Simulation summary

formula, space group, case, method, remark, result
gallium-I, -, -, DFT (r2SCAN), doubtful, average vF 7.698 10⁵ m/s
TaNb3C2S4, -, free-standing 2D crystal, DFT-PBEsol, doubtful, workfunction 5.6 eV
TlGaSSe, -, free-standing 2D crystal, DFT (r2SCAN), doubtful, ionization energy 5.2 eV
Mg3Zn2CdO6, Pm, -, DFT (r2SCAN), -, crystallographic density Dx 4.552 g/cm3; avg. NN distance rNN 1.984 angstrom; unit cell dimension a 5.674 angstrom; b-axis length 3.275 angstrom; unit-cell edge length c 8.089 angstrom; interaxial angle β in the conventional cell 90.16 °